Calculations on Cu2InCrS4 [#6] with r²SCAN yield a cell volume per atom of 17.9 A^3/atom.
With PBEsol, we obtain for Pd2AlSi [Fm-3m] an enthalpy of formation of -0.64 eV/atom.
With r²SCAN+rVV10, we obtain for nickel sulphide [#129] a volumetric mass density of 4.66 g/cm^3, a formation energy with respect to competing phases of 170 meV atom⁻¹, a crystal binding energy relative to isolated atoms of 4.33 eV/atom and a total DOS at the Fermi energy of 0.99 per eV per atom. Experimentally, NiS (millerite (β), R3m) has a density of 5.27 g/cm³. Experimentally, NiS (phase not stated) has a cohesive energy of 797 kJ/mol (heats of formation).
With r²SCAN+rVV10, we obtain for Cs2CrCl6 [#139] (remark: the magnetic order is undecided) a total magnetic moment per atom of 0.00 Bohr magnetons per atom.
Calculations on Zr6FeAl2 [#189] with PBEsol, fully quasi-harmonic yield a PBEsol orientation-averaged coefficient of linear thermal expansion α at 300 K in the full quasiharmonic approximation of 8.6 ppm/K.
With r²SCAN+rVV10, we obtain for MgZr2CF4 [#166] an enthalpy of formation of -2.95 eV/atom.
Calculations on La5ThIn2 [#123] with PBEsol with the coupling to phonons yield a linear specific heat coefficient of 66.72 mJ/(mol K²).
Calculations on CdSiSe2S [#20] with r²SCAN yield a calculated E_P at the smallest direct gap of 3.24 eV.
With HSE06, we obtain for Bi(IO3)2Cl [#143] a calculated band-gap energy of 3.96 eV.
Calculations on YAg3Sc2S6 [#162] with r²SCAN+rVV10 yield a total magnetic moment per atom of 0.00 Bohr magnetons per atom.
Calculations on LiAg2GaF6 [Fm-3m] with r²SCAN yield a volumetric mass density of 5.84 g/cm^3, a formation energy with respect to competing phases of 9 meV atom⁻¹ and a crystal binding energy relative to isolated atoms of 3.84 eV/atom.
With r²SCAN, we obtain for AgAsS [#62] a volumetric mass density of 5.08 g/cm^3, a formation energy with respect to competing phases of 17 meV atom⁻¹ and a crystal binding energy relative to isolated atoms of 3.02 eV/atom.
Calculations on ordered Cs0.5Rb0.5CuSe [#11] with r²SCAN+rVV10 yield an enthalpy of formation of -0.81 eV/atom.
Calculations on BeGeN2 [#26] with r²SCAN yield an enthalpy of formation of -0.77 eV/atom.
With r²SCAN+D4, we obtain for TiMoS [#129] an enthalpy of formation of -1.01 eV/atom.
With r²SCAN, we obtain for NaLi3PdH4 [#215] a cell volume per atom of 13.2 A^3/atom.